Simulation summary

At the DFT (PBEsol) level, Ba3BiAs4 (space group Immm) (+1.5% uniaxial strain along [001]) (remark: doubtful) shows an average DOS within approximately ±0.2 eV of the Fermi level of 0.358 states/eV per atom.
At the rSCAN level, AgTiF6 (space group Fm-3m) (at the lattice parameters of HfAgF6) shows an average DOS within approximately ±0.2 eV of the Fermi level of 0.714 states/eV per atom.
According to DFT (PBEsol), Fe2CaC2 (space group I4/mmm) (pressurized to 2 GPa) has an average DOS within approximately ±0.2 eV of the Fermi level of 0.535 states/eV per atom.
At the WC level, RhMnZr2 (space group Cmmm) shows an average DOS within approximately ±0.2 eV of the Fermi level of 0.454 states/eV per atom.